First-principles data

Calculations on the (11-20) surface of Pd2AuSn2 (space group P3m1) (6.7 Å film) with DFT (PBEsol) yield a mean distance to the closest neighbouring atom of 2.682 Å, a film thickness measured between the outermost atomic centers of 4.724 Å and a minimum nearest-neighbour distance of 2.626 Å.